Task: estimate the r²SCAN result for Y<sub>2</sub>ZnS<sub>4</sub> (space group Fd-3m).
Answer: vibrational free energy at 50 K 36 meV per atom, vibrational free energy at 100 K 33 meV per atom, vibrational free energy at 200 K 16 meV per atom, vibrational free energy at 298 K -10 meV per atom, vibrational free energy at 600 K -134 meV per atom and vibrational free energy at 1000 K -357 meV per atom

Task: estimate the r2SCAN+SOC result for p-type carriers in Sr<sub>2</sub>SeS (space group P4/mmm).
Answer: maximum S²σ/τ at 300 K 6.5 ×10¹⁰ W/(m K² s), maximum S²σ/τ at 600 K 23 ×10¹⁰ W/(m K² s) and maximum S²σ/τ at 900 K 47 ×10¹⁰ W/(m K² s)

Task: estimate the r2SCAN+U and HSE06 result for V9S8 (space group P1) (remark: signs depend on the cell's orientation).
Answer: e11 coefficient 0.43 C m⁻², e12 coefficient -0.01 C m⁻², e13 coefficient -0.04 C m⁻², e14 coefficient 0.24 C m⁻², e15 coefficient -0.59 C m⁻² and e16 coefficient -0.17 C m⁻²

Task: estimate the r²SCAN result for TmCuB<sub>5</sub>O<sub>10</sub> (space group Ibam).
Answer: mean on-site interatomic force constant (IFC) for Tm 243 N/m, mean on-site interatomic force constant (IFC) for Cu 216 N/m, mean on-site interatomic force constant (IFC) for B 607 N/m and mean on-site interatomic force constant (IFC) for O 408 N/m

Task: estimate the r²SCAN result for Hf<sub>7</sub>ZrO<sub>16</sub> (space group P1).
Answer: Hf-projected ⟨ω<sub>ph</sub>⟩ 164 cm⁻¹, Zr-projected ⟨ω<sub>ph</sub>⟩ 233 cm⁻¹ and O-projected ⟨ω<sub>ph</sub>⟩ 466 cm⁻¹

Q: What does r²SCAN give for C40 TaSi<sub>2</sub> (space group P6<sub>4</sub>22)?
A: The room-temperature resistivity is 29.0 micro-ohm cm.
When TaSi2 (P6422) is measured, the resistivity is 46 μΩ cm.

Q: What does r2SCAN+U give for CaZnFe(AsO4)2(O2) (space group P-1)?
A: The max. phonon frequency is 1190 cm⁻¹, the phonon band center is 385 cm⁻¹, the Debye temperature θ<sub>D</sub> from the average phonon frequency is 738 K, the maximum phonon gap is 231 cm⁻¹, the phonon zero-point energy E<sub>ZP</sub> is 71.5 meV per atom and the specific heat c<sub>v</sub> at 298 K is 0.590 kJ/(kg K).

Q: What does r²SCAN give for TlSb<sub>4</sub>F<sub>13</sub> (space group I-4)?
A: The position of the strongest Raman peak is 536 cm⁻¹, the percentage of the total Raman spectral area in the strongest line is 22, the scattering efficiency of the strongest Raman-active phonon is 93 ×10⁻⁹ per cm per sr, the spectrally integrated Raman efficiency (all bands) is 430 ×10⁻⁹ per cm per sr and the directionally averaged high-frequency permittivity is 2.76.